Calculated properties

Calculations on a surface O atom (bonded to 2 Ga, and to Al of the adsorbate; 0.4 Å below the adsorbate-free surface's top heavy atom) beside intact adsorbed AlMe2(OiPr) on bare non-crystalline InGaZnO4 (coverage 0.86 per nm²) with r2SCAN+rVV10 (remark: one small patch, and a learned potential made the glass) yield a smallest bonded O–Ga distance of 1.88 Å, an O-Ga bond length (max) of 1.89 Å and a length of the O-Al bond to the adsorbed species of 1.83 Å.
With r2SCAN+rVV10, we obtain for MoO2Cl2 adsorbed on a full inhibitor layer of pyridine (bound by pyridine → pyridine*; 2.1 per nm²) on a-SiO2 (4.1 OH/nm²) (1.45 nm² cell) (remark: not checked against measurements; one patch of a glass that a learned potential made; the slab has a lower form) an adsorption energy of the intact molecule, negative when bound of -1.15 eV.